According to ωB97M-V/SMD//B3LYP-D4, the first transition state in the aqueous cleavage of the Si-O bond of Si(OH)2F-OSiH3 (a cluster model of SiO2) by acid hydrolysis with H3O⁺ (4 further explicit waters, etchant at 1 mol/L, associative path; at this point: Si-O forms) has a Wiberg bond index (WBI) for the Si-O bond to the departing group of 0.73, an IAO atomic charge at the Si centre of 1.97 e, a net atomic charge of the leaving O from IAO population analysis of -1.02 e and a Si-O Wiberg bond order (forming bond) of 0.19.
At the HSE06+rVV10 on r²SCAN+rVV10 geometries level, single Ta atom on Se-deficient freestanding monolayer 1T-PtSe2, one Se atom removed from the top surface (remark: not checked against measurements; may not be converged; from below, a trap on the path costs more to leave; assumes that the spin changes freely) shows a penetration barrier from above, relative to the landing site of 3.59 eV and an Ea for penetration of the sheet from below, from the landing site of 0.17 eV.